First-principles data

When an O atom (bonded to 4 Zn; 3.72 Å from the defect) at an O vacancy holding two H (charge +2; as one H on metal and a hydroxyl; the missing O was bonded to 2 Ga and 1 Zn; nearest metals Ga at 1.8 Å, Ga at 1.9 Å, Zn at 2.6 Å, Zn at 3.2 Å and Ga at 3.4 Å) in a-InGaZnO (In:Ga:Zn = 1:3:6) is calculated with HSE06 on r2SCAN geometries (remark: such values missed their lab check; a learned potential made the glass), the quadrupole coupling C_Q of ¹⁷O is 1.35 MHz.

When an O atom (bonded to 3 In and 1 Ga; 3.71 Å from the defect) at interstitial H (charge +1; as a hydroxyl; nearest metals Ga at 2.3 Å, Zn at 2.5 Å, In at 2.6 Å, Ga at 3.0 Å and In at 3.2 Å) in a-InGaZnO (In:Ga:Zn = 2:3:1) is calculated with LAK on r2SCAN geometries (remark: such values missed their lab check; a learned potential made the glass; the sign means little, as η is near 1), the quadrupole coupling C_Q of ¹⁷O is 1.81 MHz.

When an O atom (bonded to 1 Ga and 2 Zn; 3.17 Å from the defect) at an O vacancy (charge +2; the missing O was bonded to 2 In, 1 Ga and 1 Zn; nearest metals In at 2.3 Å, Zn at 2.5 Å, Ga at 2.8 Å, In at 2.8 Å and Ga at 3.0 Å) in a-InGaZnO (In:Ga:Zn = 1:1:2) is calculated with LAK on r2SCAN geometries (remark: such values missed their lab check; a learned potential made the glass; the sign means little, as η is near 1), the quadrupole coupling C_Q of ¹⁷O is -4.60 MHz.

When an O atom (bonded to 3 Ga; to 4 Ga without the defect; 2.82 Å from the defect) at interstitial H (charge +1; as a hydroxyl; nearest metals Ga at 2.3 Å, Ga at 2.4 Å, Ga at 2.7 Å, Ga at 2.7 Å and Ga at 3.0 Å) in non-crystalline Ga$_{2}$O$_{3}$ is calculated with r2SCAN meta-GGA (remark: such values missed their lab check; a learned potential made the glass), the quadrupole coupling C_Q of ¹⁷O is 4.88 MHz and the field-gradient asymmetry η is 0.50.